PBEsol predicts that GaI4In2K in P2/m, #10 has a K-site bond length averaged over the 6 nearest neighbours of 3.404 Å.